Fe₂SrO₂S₂ (space group P3̄m1, no. 164)
functional: r²SCAN
gain of the lowest order found, collinear or not, over the try's own: 31.1 meV per magnetic atom
gain of a non-collinear order with the crystal held: 28.8 meV per magnetic atom
angle between the nearest spins that lie on no one line: 120 °
gain of a non-collinear order over the lowest collinear one: 21.4 meV per magnetic atom
gain of a non-coplanar order over the lowest flat or collinear one: 0.0 meV per magnetic atom
lead of the lowest order, collinear or not, over parallel spins: 335 meV per magnetic atom

KPF₆ (space group R3̄, no. 148)
functional: r²SCAN
bulk modulus: 22 GPa
measured: KPF6 (phase not stated): bulk modulus 15 GPa

CoSrO₂ (space group Cmcm, no. 63)
functional: r²SCAN+U
density: 5.39 g/cm³

B₂O₃ (space group P2, no. 3)
functional: r²SCAN
energy of formation: -2.52 eV/atom
measured: B2O3 (amorphous, vitreous): formation enthalpy -1252.2 kJ/mol (298 K)